Simulation summary

Compound & Method & Remark & Result \\
\hline
the gas-phase ion-pair formation e⁻ + SiCl2(OMe2) → SiCl2⁻ + Me2O⁺ + e⁻ & ωB97M-V//ωB97X-D3(BJ) & not checked against measurements & thermochemical threshold at 0 K 9.32 eV \\
Σ51 (117)[1-10] symmetric tilt grain boundary in fcc Cu & DFT-r2SCAN & - & min. Cu-Cu interatomic distance, d$_{min}$ 2.38 Å \\